SiTe2 (I4/mcm), at a pressure of 1.5 GPa / MACE-MPA-0 (machine-learned potential) / average volume per atom: 26 Å3/atom
CY3 (R-3m) / r²SCAN / average volume per atom: 26 Å3/atom
As2Ga4NP (C2) / PBEsol / average volume per atom: 19 Å3/atom
ordered In0.4Al0.6N (C2/m), (001) biaxial strain, ε = +1% / r²SCAN / average volume per atom: 10 Å3/atom